First-principles data

With r2SCAN, we obtain for the Y3PdAg2(110) surface (P4/mmm) (5.0 Å thick film) a γ_surf of 1.03 J/m2.

Calculations on the Zr2O(11-20) surface (P-3m1) (8.2 Å thick film) with r2SCAN yield a γ_surf of 1.91 J/m2.

With WC, we obtain for the (001) surface of K2IrCl2Br4 (C2/m) (11.7 Å film) (remark: doubtful: it includes the strain energy of another functional's geometry) a γ_surf of 0.06 J/m2.

With HSE06, we obtain for the Ti4TaAl5(101) surface (P4/mmm) (8.3 Å thick film) a work function Φ of 3.69 eV.